Simulation summary

At the GW (G₀W₀@r²SCAN) level, tetragonal Cs₂NbOF₅ [I4mm, no. 107] shows a calculated E_gap of 8.5 eV.
According to r²SCAN, of the electrons alone, triclinic YBr₄O(ClO₂) [P-1, no. 2] has a birefringence δ of 0.747 and a refractive index n of 2.093.